In6P2As2BiSb in #5 by SevenNet-0 (machine-learned potential) → heat of formation -0.13 eV/atom
BiSbSeTe2 in P1, neutral Te interstitial, 30-atom cell, from the pure elements by DFT-LDA (remark: doubtful: it includes the strain energy of another functional's geometry) → formation energy 1.06 eV
ScCu2N2Cl in #187 by r²SCAN+SOC → electronic density of states near the Fermi level (within about 0.4 eV) 0.780 states/eV per atom
B11 ZrAg(110) surface in #129, 7.3 Å thick film by GGA-PBEsol → electronic density of states near the Fermi level (within about 0.2 eV) 0.937 states/eV per atom
Al4AsSb3 in Cm, neutral Al vacancy (site 4 of 4), 32-atom cell by HSE → total spin magnetic moment of the cell 1 Bohr magnetons, largest on-site spin moment 0.168 Bohr magnetons
alpha-quartz silica in #154, nitrogen dopant on an oxygen site, substitution level 1/18 by GGA-PBE → substitution energy E_sub 5.20 eV
Ba2Ca2Li3MgZn4 in #6 by GGA-PBE → mean atomic volume 25.7 Å³ per atom
Cd5S2Se2Te(100) surface in #119, 4.3 Å thick film by HSEsol → valence band maximum below the vacuum level 5.93 eV